Task: estimate the HSE06 on r²SCAN geometries result for an O atom (bonded to 1 In and 2 Ga at 1.84 to 2.18 Å) (the higher in coupling of 2 such) in amorphous In-Ga oxide (In:Ga = 1:1) (defect-free, quenched sample 7) (remark: such values missed their lab check; a learned potential made the glass).
Answer: ¹⁷O quadrupolar coupling constant C_Q 4.96 MHz

Task: estimate the binary-encounter-Bethe (BEB) theory on G0W0 levels//ωB97X-D3(BJ) result for gaseous WOCl4(NHMe2) (name: tetrachloro(dimethylamine)oxotungsten) (remark: not checked against measurements).
Answer: total electron-impact ionization cross section at 12 eV 0.491 Å², total electron-impact ionization cross section at 15 eV 3.51 Å², total electron-impact ionization cross section at 20 eV 10.2 Å², total electron-impact ionization cross section at 30 eV 19.3 Å², total electron-impact ionization cross section at 50 eV 26.7 Å² and total electron-impact ionization cross section at 70 eV 28.2 Å²

Task: estimate the r²SCAN result for SiGe:Zn (F-43m, [Zn] = 1.5×10²¹ cm⁻³, 6.25% of the Si sublattice) (ordered-alloy model without spin-orbit coupling, periodic arrangement of neutral dopant atoms, undoped bulk r2SCAN cell dimensions) (remark: not checked against measurements).
Answer: number of delocalised holes introduced per dopant 2

Q: What does harmonic transition-state theory on RPBE//rev-vdW-DF2 give for the reaction HCl* + O* → OH* + Cl* on Si-terminated ZrSi2(021) (axes c < a < b)?
A: The lg(k_f/s⁻¹) at 200 °C, site-normalised, unit coverages is 11.8, the lg(k_f/s⁻¹) at 300 °C, site-normalised, unit coverages is 11.8, the lg(k_f/s⁻¹) at 400 °C, site-normalised, unit coverages is 11.8 and the log10(k_rev/s⁻¹) at 300 °C, per site at unit coverages is 1.3.

Q: What does r²SCAN give for the Σ3 (111)[1-10] symmetric tilt grain boundary in CsCl-type RhAl (pulled along its normal at 0 K with the lateral lattice held, 28-site bicrystal 4.2 Å across at its narrowest with boundaries 12 Å apart, 450 eV cutoff, strain counted from the clean bicrystal's length) (remark: not fully relaxed)?
A: The largest void radius r_void to the nearest atomic center at ε = 18% is 3.1 Å and the peak sideways sliding between neighbouring atoms at ε = 18% is 2.2 Å.

Q: What does GGA-PBEsol give for a single W adatom at an A step (with a square microfacet) of Ir(111) (remark: the same calculation in r2SCAN+rVV10 missed its lab check on metal adatoms)?
A: The adatom binding energy at the foot of the step, relative to the free atom (negative if bound) is -9.181 eV.

Task: estimate the r²SCAN result for an O vacancy with 2 neighbouring La substituted for 2 Hf, in the near-interface region of the monoclinic HfO₂(001)/amorphous SiO₂ stack (located in the monoclinic-phase HfO₂, 0.2 Å off interface #1) (remark: one site in one model; a metastable level in HSE06; the same calculation in HSE06 missed its lab check).
Answer: (-1/-2) charge transition level above the VBM of monoclinic HfO₂ 2.72 eV

Q: What does HSE give for interstitial O in the HfSiO₄/Si(001) interface region (7.1 Å into the amorphous HfSiO4 from interface 2, the lower (001) face of Si against HfSiO4, bonded to 1 Hf + 1 O at charge 0, bonded to 1 Hf + 1 Si at charge -2, Fermi level at the VBM of Si, against O2 molecules) (remark: one site in one model; not checked against measurements)?
A: The E_f (q = 0) is 1.52 eV and the E_f (q = -2) is -1.39 eV.

Task: estimate the HSE06 on r²SCAN geometries result for an O atom (bonded to 3 Ga; 3.01 Å from the defect) at interstitial H (charge +1; as a hydroxyl; nearest metals Ga at 2.2 Å, Ga at 2.5 Å, In at 2.6 Å, Ga at 2.8 Å and Ga at 3.0 Å) in amorphous indium gallium oxide with an atomic In:Ga ratio of 1:5 (remark: such values missed their lab check; a learned potential made the glass).
Answer: ¹⁷O quadrupolar coupling constant C_Q 4.42 MHz

Task: estimate the PBEsol ΔSCF on HSE06 geometries result for a Hf atom (bonded to 5 O at 1.98 to 2.05 Å; 2.9 Å from the defect's centre; 1.2 Å into the amorphous HfO2 from the interface) at an O vacancy with added 2 H (charge +4; 1.0 Å into the amorphous InGaZn4O7 from the interface) in a stack of amorphous HfO₂ on an amorphous InGaZn₄O₇ substrate (remark: atoms' shifts narrowly missed their lab check; one small model of the interface; includes a wider rearrangement of the stack; the passivant doesn't stay bonded at the defect; the frozen core made Hf's shifts 21% too large in test molecules).
Answer: E_B − ⟨E_B⟩ for Hf 4f (average taken inside the amorphous HfO₂ without the defect) 0.14 eV, ΔE_init(Hf 4f) relative to the mean binding energy inside defect-free a-HfO₂ 0.06 eV and final-state contribution to the Hf 4f core-level shift relative to the mean line inside defect-free amorphous HfO₂ 0.08 eV

Task: estimate the optB88-vdW//rev-vdW-DF2 result for Rh(cod)(a) → Rh(a) + cod(a) on the Rh(100) facet (cod: 1,5-cyclooctadiene) (remark: the same calculation in rev-vdW-DF2 missed its lab check; the path may rise further; only an estimate, as no saddle converged).
Answer: forward barrier E_a,fwd, referenced to the adsorbed reactant 1.50 eV

Task: estimate the HSE06-D3(BJ)//r²SCAN+rVV10 result for the reaction NH3(g) + CH3* → NH2* + CH4(g) (exchange with a surface group; the molecule's H atom bonds to the surface group's C atom, and the rest of the molecule stays on the surface) at a surface Ga atom on otherwise H-covered GaN(0001), strained by +3.0% in its plane (H on three top atoms in four, a neighbouring Ga bears H, 1.11 nm² cell) (remark: not checked against measurements).
Answer: adsorption energy before reaction (negative if bound) -1.90 eV, reaction energy with both reactants and products at infinite separation -0.51 eV, ΔE_rxn from the separated reactants to the adsorbed products, prior to desorption -0.62 eV and product desorption energy 0.11 eV